First-principles data

## bare Rh(111), surface Rh atom (bonded to 9 Rh, and to O of the adsorbate; 0.1 Å above the adsorbate-free surface's top heavy atom; one of 3 alike) beside the adsorbed product of the step OH* → O* + H* (earlier: OH is adsorbed alone), coverage 1.01 per nm²
PBEsol ΔSCF on r²SCAN+rVV10 geometries results
remark: the product may have lower forms
core-level Rh 3d5/2 binding energy (from the Fermi level, calibrated to one measured line): 307.10 eV
core-level Rh 3d5/2 binding-energy shift (relative to the substrate's own line): -0.12 eV